Calculated properties

Task: estimate the r2SCAN meta-GGA result for a Hf atom occupying a Nb lattice site (HfNb) (site 1 of 3) in TaNbP2 (Cm, no. 8) (substitution level 1/9).
Answer: cell parameter a 15.22 angstrom, unit-cell parameter b 3.332 angstrom, cell length c 10.03 angstrom, mean dopant-site bond length (CN = 6) 2.578 angstrom and atomic volume change ΔΩ/Ω0 0.675 %

Task: estimate the rev-vdW-DF2 result for MoWTe4 (C2/m, no. 12).
Answer: atomic volume 25.4 Å³ per atom

Task: estimate the HSE06 hybrid DFT result for a neutral S vacancy (VS) (site 5 of 5) in a sheet of W3S5Se (27 atoms per supercell) (remark: doubtful).
Answer: conduction band minimum below the vacuum level 4.00 eV

Q: What does DFT (PBEsol) give for the (10-10) surface of WMoSi2 (P-3m1) (8.1 Å film)?
A: The mean nearest-neighbor separation is 2.456 angstrom, the geometric slab thickness excluding atomic radii is 7.045 angstrom and the min. internuclear distance is 2.424 angstrom.

Q: What does PBE+D3(BJ) give for a vanadium atom occupying a Mo lattice site (site 1 of 3) in Mo3ReS8 (Pmm2, no. 25) (substitution level 1/6)?
A: The substitution energy is -0.50 eV.

Task: estimate the DFT (PBE) result for a (11-20)-oriented PtSeTe surface (P-3m1, no. 164) (7.8 Å thick film).
Answer: surface energy per unit area 0.70 J m-2

Task: estimate the DFT (PBEsol) result for a neutral Ge vacancy (VGe) in rutile GeO2 (P42/mnm, no. 136) (24 atoms per supercell).
Answer: mean outward displacement of first-shell atoms from the defect site 0.073 angstrom and largest displacement magnitude among host-lattice atoms 0.095 angstrom

Q: What does PBE+D3(BJ) give for Bi substituting for S (site 2 of 6) in Sn2S3Se (P3m1) (5.56% Bi)?
A: The cell parameter a is 3.732 angstrom, the cell length c is 23.45 angstrom, the mean dopant-site bond length (CN = 3) is 3.048 angstrom and the atomic volume change ΔΩ/Ω0 is 0.995 %.